{"formula": "Mg2Al3Si2", "sg": "C2/m", "xc": "r2SCAN meta-GGA", "spectral extent of optical hyperbolicity [eV]": 0.00, "average imaginary part of the interband relative permittivity (800–2500 nm)": 54}
{"formula": "SrAu2GaSn", "sg": "I-4m2", "xc": "r2SCAN meta-GGA", "spectral extent of optical hyperbolicity [eV]": 0.00, "average imaginary part of the interband relative permittivity (800–2500 nm)": 29}
{"formula": "Ba3Pt2Zn9", "sg": "Immm", "xc": "r2SCAN meta-GGA", "spectral extent of optical hyperbolicity [eV]": 0.00, "average imaginary part of the interband relative permittivity (800–2500 nm)": 31}
{"formula": "ordered RuGa0.5Al0.5", "sg": "P4/mmm", "xc": "r2SCAN meta-GGA", "spectral extent of optical hyperbolicity [eV]": 0.00, "average imaginary part of the interband relative permittivity (800–2500 nm)": 6.2}
{"formula": "Ni6AlSi", "sg": "P4/mmm", "xc": "r2SCAN meta-GGA", "spectral extent of optical hyperbolicity [eV]": 0.00, "average imaginary part of the interband relative permittivity (800–2500 nm)": 42}
{"formula": "Ta7Nb2Pd", "sg": "P-1", "xc": "r2SCAN meta-GGA", "spectral extent of optical hyperbolicity [eV]": 0.00, "average imaginary part of the interband relative permittivity (800–2500 nm)": 60}
{"formula": "Li2AgIn8", "sg": "P4/mmm", "xc": "r2SCAN meta-GGA", "spectral extent of optical hyperbolicity [eV]": 0.00, "average imaginary part of the interband relative permittivity (800–2500 nm)": 62}
{"formula": "ordered LaPt2Ga0.5Al0.5", "sg": "P-3m1", "xc": "r2SCAN meta-GGA", "spectral extent of optical hyperbolicity [eV]": 0.00, "average imaginary part of the interband relative permittivity (800–2500 nm)": 37}
{"formula": "Y8GaSe4S3", "sg": "R-3m", "xc": "r2SCAN meta-GGA", "spectral extent of optical hyperbolicity [eV]": 0.00, "average imaginary part of the interband relative permittivity (800–2500 nm)": 18}
{"formula": "V2RhPt", "sg": "P4/mmm", "xc": "r2SCAN meta-GGA", "spectral extent of optical hyperbolicity [eV]": 0.00, "average imaginary part of the interband relative permittivity (800–2500 nm)": 32}
{"formula": "Ba2Pd4Bi3As", "sg": "P-4m2", "xc": "r²SCAN+rVV10", "spectral extent of optical hyperbolicity [eV]": 0.00, "average imaginary part of the interband relative permittivity (800–2500 nm)": 31}
{"formula": "LaAu5Ga3", "sg": "Cmcm", "xc": "r2SCAN meta-GGA", "spectral extent of optical hyperbolicity [eV]": 0.00, "average imaginary part of the interband relative permittivity (800–2500 nm)": 50}
{"formula": "Sr3Ni3Cu", "sg": "Cmcm", "xc": "r2SCAN meta-GGA", "spectral extent of optical hyperbolicity [eV]": 0.00, "average imaginary part of the interband relative permittivity (800–2500 nm)": 28}
{"formula": "Y2Rh3PtIn2", "sg": "P3m1", "xc": "r2SCAN meta-GGA", "spectral extent of optical hyperbolicity [eV]": 0.00, "average imaginary part of the interband relative permittivity (800–2500 nm)": 42}
{"formula": "Y2Ga3Sn3", "sg": "Pmmm", "xc": "r2SCAN meta-GGA", "spectral extent of optical hyperbolicity [eV]": 0.00, "average imaginary part of the interband relative permittivity (800–2500 nm)": 53}
{"formula": "CaMgAuGa", "sg": "C2/m", "xc": "r2SCAN meta-GGA", "spectral extent of optical hyperbolicity [eV]": 0.00, "average imaginary part of the interband relative permittivity (800–2500 nm)": 41}
{"formula": "CaAgBi2", "sg": "P4/mmm", "xc": "r²SCAN+rVV10", "spectral extent of optical hyperbolicity [eV]": 0.00, "average imaginary part of the interband relative permittivity (800–2500 nm)": 16}
{"formula": "Sr3Pd3Zn8", "sg": "Immm", "xc": "r2SCAN meta-GGA", "spectral extent of optical hyperbolicity [eV]": 0.00, "average imaginary part of the interband relative permittivity (800–2500 nm)": 36}
{"formula": "Zr6RuIr5", "sg": "P2/m", "xc": "r2SCAN meta-GGA", "spectral extent of optical hyperbolicity [eV]": 0.00, "average imaginary part of the interband relative permittivity (800–2500 nm)": 37}
{"formula": "Rh3PdSb2", "sg": "Pmc21", "xc": "r2SCAN meta-GGA", "spectral extent of optical hyperbolicity [eV]": 0.00, "average imaginary part of the interband relative permittivity (800–2500 nm)": 37}
{"formula": "LaMg9Ag3", "sg": "C2/m", "xc": "r2SCAN meta-GGA", "spectral extent of optical hyperbolicity [eV]": 0.00, "average imaginary part of the interband relative permittivity (800–2500 nm)": 52}
{"formula": "ScMgGaSn", "sg": "Pmmm", "xc": "r2SCAN meta-GGA", "spectral extent of optical hyperbolicity [eV]": 0.00, "average imaginary part of the interband relative permittivity (800–2500 nm)": 29}
{"formula": "Sr2Pd4CuAs3", "sg": "P-4m2", "xc": "r2SCAN meta-GGA", "spectral extent of optical hyperbolicity [eV]": 0.00, "average imaginary part of the interband relative permittivity (800–2500 nm)": 22}
{"formula": "Ba2PdS3", "sg": "Immm", "xc": "r²SCAN+rVV10", "spectral extent of optical hyperbolicity [eV]": 0.26, "average imaginary part of the interband relative permittivity (800–2500 nm)": 3.7}